First-principles data

Zn4S2SeTe in I-4 by PBEsol → hole effective mass mh* harmonically averaged over directions 0.306 m0, polycrystalline shear modulus in the Voigt-Reuss-Hill approximation 30.01 GPa, VRH Young's modulus 78.28 GPa, elastic stiffness coefficient c11 91.80 GPa, elastic stiffness coefficient c12 53.67 GPa
GaAlCaSe4 in Ama2 by r²SCAN → mass density 4.221 g cm⁻³, nearest-neighbor distance averaged over all atoms 2.503 angstrom, a-axis lattice constant 10.69 angstrom, b lattice parameter 10.67 angstrom, length of lattice vector c 6.249 angstrom, average distance from the Ca site to its 8 nearest neighbors 3.176 angstrom
Sn3Se4Te2 in P-3m1, lattice fixed to that of Pt3Se4Te2 by PBEsol → density of states within about 0.2 eV of the Fermi energy 0.352 states/eV per atom
SrMgAgSn2 in I-4m2 by PBEsol (remark: without LO-TO splitting) → highest optical phonon frequency at Γ 238 cm-1
SnGeTe3 in P-31m by vdW-DF3-opt2 → E_f -0.1 eV atom⁻¹
Cd4Pb2Se3STe2 in C2 by PBEsol → E_f -0.4 eV atom⁻¹
Bi2Sr2Ba in P-3m1 by PBEsol → calculated lowest direct bandgap 0.460 eV
CrB-type YSi by PBEsol → V/N 21 Å³/atom
CaI2 in P-62m by HSE06 → calculated electronic band gap 3.9 eV; vs experimental value: CaI2 (P-3m1): band gap = 6.0 eV
TiScB4 in P6/mmm by PET-MAD-S 1.6 (machine-learned potential) → E_f -1.0 eV atom⁻¹
Zr5HfC3N3 in P3m1 by AM05 → density of states within about 0.4 eV of the Fermi energy 0.259 states/eV per atom
YAgSSe in R-3m by HSE06 (remark: doubtful: it includes the strain energy of another functional's geometry) → total-energy difference E − E_P21 31.40 meV atom⁻¹
Al3Ga5Sb4As4 in Amm2, uniaxial strain ∥ [100]: -1.5% by r²SCAN → strain energy 1.918 meV atom⁻¹, σ_uniaxial (tensile > 0) -1.599 GPa
SrPtWO6 in P312 by r2SCAN+D3(BJ)-ATM → E_f -2.0 eV atom⁻¹
MoCu2Ni in P4/mmm by MACE-MPA-0 (machine-learned potential) (remark: doubtful: it relaxed to a cell whose proportions differ from the given one's by over 8%) → elastic stiffness coefficient c44 67.08 GPa, VRH Poisson's ratio 0.388
Be2CdSe2Te in Cmc21 by r²SCAN → E_f -0.7 eV atom⁻¹